Simulation summary

## ordered Cs₀.₅K₀.₅TlPb (P4mm, No. 99)
SevenNet-0 (machine-learned potential) results
E_f: -0.17 eV/atom

## Cd₃PbTeSSe₂ (Cm, No. 8)
DFT-r2SCAN results
E_f: -0.63 eV/atom

## HfCuN₂ (I4₁/amd, No. 141)
PET-OMat-S (machine-learned potential) results
E_f: -0.74 eV/atom

## KNaPH (P3m1)
DFT (LDA) results
mean atomic volume: 20.9 Å3/atom

## HfZrTiTe6 (R3)
HSE06+D3(BJ) results
E_f: -0.94 eV/atom

## MgRbAsBr₃Cl₃ (P1, No. 1)
DFT-HSE06 results
mean Br–neighbor distance (2 nearest neighbors): 2.665 Å

## InAl4As4Bi (R3m)
PET-MAD-S 1.6+D3(BJ) (machine-learned potential) results
bulk modulus B0: 61 GPa

## MoNbSeTe₃ (P3m1, No. 156), +1.5% biaxial strain parallel to (0001)
rVV10 results
spin polarization near EF: -25.54 %
maximum site-projected spin moment: 0.392 μ_B
strain energy per atom: 4.582 meV per atom
average of the two in-plane principal stresses (tension taken as positive): 1.834 GPa